LiBa3N [P63/mmc] / PBEsol+D3(BJ) (remark: doubtful: it includes the strain energy of another functional's geometry) / formation energy from the elements -0.31 eV/atom
Cd3HgSTe3 [#160] / PBEsol / formation energy from the elements -0.35 eV/atom
ZnInAlO4 [#74] / MACE-MPA-0+D3(BJ) (machine-learned potential) / formation energy from the elements -2.21 eV/atom
AlGa7P7Sb [Cm] / LDA (remark: doubtful: it includes the strain energy of another functional's geometry) / formation energy from the elements -0.33 eV/atom
Ta3ZrNb2Sn2 [#25] / LAK (remark: doubtful: it includes the strain energy of another functional's geometry) / formation energy from the elements -0.04 eV/atom
ZrVWC2 [#160] / SevenNet-l3i5 (machine-learned potential) / formation energy from the elements -0.40 eV/atom
K2LiAs [#63] / LDA / formation energy from the elements -0.50 eV/atom
LaYGeI2 [R3m] / MACE-MPA-0+D3(BJ) (machine-learned potential) / formation energy from the elements -1.47 eV/atom
TeSe11 [#5] / PET-OMAD-S+D3(BJ) (machine-learned potential) (remark: doubtful: it relaxed to a cell whose proportions differ from the given one's by over 8%) / formation energy from the elements 0.00 eV/atom
InTaO4 [Cmc21] / r2SCAN / formation energy from the elements -2.51 eV/atom
Ca3GaAl2Sb [Imm2] / PBE / formation energy from the elements -0.49 eV/atom
TiRuV4W2O20 [#6] / PBEsol (remark: doubtful: it includes the strain energy of another functional's geometry) / formation energy from the elements -2.12 eV/atom
Zn2SiGeN4 [#7] / PBE (remark: doubtful: it includes the strain energy of another functional's geometry) / formation energy from the elements -0.48 eV/atom
GaAlSbAs [#8] / r2SCAN (remark: doubtful: it includes the strain energy of another functional's geometry) / formation energy from the elements -0.37 eV/atom
PbSi5 [#156] / PBEsol / formation energy from the elements 0.23 eV/atom
K9Te3HF2 [P-3m1] / PBE (remark: doubtful: it includes the strain energy of another functional's geometry) / formation energy from the elements -1.37 eV/atom